Simulation summary

Q: What does HSE06 give for strontium calcium tin selenide (SrCaSn₄Se₆) (C2/m) (remark: doubtful: it includes the strain energy of another functional's geometry)?
A: The energy of mixing from CaSn2Se3 and SrSn2Se3 in the Immm structure is -3.644 meV/atom.